HSE06 run on 3C-silicon carbide, Cd-on-Si substitution, q = +1, spin state 2S = 3 (remark: from a small supercell, whose images affect the defect strongly) finished: d_Cd–C (4 nearest C) = 2.17 Å, Cd–C stretching force constant for the 4 nearest C neighbors = 6.8 eV/Å²